Simulation summary

Crystal; Symmetry; Case; Method; Remark; Ionization potential (IP) [eV]
Rb2MgCl2Br2; I4/mmm; (100) surface, 10.0 Å film; TASK; -; 6.05
In2Ga2Se3Te; -; sheet; vdW-DF2; doubtful; 6.20
BiSF; P6₃mc; (112̄0) surface plane, 4.0 Å film; DFT (PBEsol); -; 5.79
RhNbO₄; -; (001)-cut slab, about 13 Å thick (on the ordered crystal's own axes), with S for the outermost O; HISS+SOC; -; 6.77
Ca₂ZrO₄; Pbam; (010) surface plane, 9.8 Å film; HSEsol; -; 5.98
Sb₂SSe₂; R3m; isolated sheet, 3 layers; r²SCAN+rVV10; doubtful; 5.90
AgTlO2; R-3m; (11-20) surface, 3.4 Å film; MGGAC; -; 5.63
NaAg₂Cl₃; I4/mmm; (100) surface plane, 7.8 Å film; r2SCAN meta-GGA; -; 5.65
MgZn₂Te₃; Cc; (010) surface plane, 6.6 Å film; HSE12s; -; 5.83
Li₃AcBi₂; P3̄m1; (112̄0) surface plane, 9.5 Å film; optPBE-vdW; -; 3.88
MoSSe; -; P-on-Se substitution in a sheet, 1 in 12; r²SCAN+D3(BJ)-ATM; -; 5.78
Rb₅AgAs₂; R3̄m; (112̄0) surface plane, 8.9 Å film; r2SCAN meta-GGA; -; 2.41
arsenopyrite-type RhP₂; P2₁/c; (100) surface plane, 15.8 Å film; rSCAN; -; 5.41
In₄AlP₂As₃; Cm; (010) surface plane, 8.4 Å film; rMS-RPBEl; -; 5.12
K₂CdSbH; P2₁/m; (100) surface plane, 14.1 Å film; AM05; -; 1.43
CdSn₂I₆; C2/m; isolated sheet, 1 layer; r²SCAN+D3(BJ); -; 5.89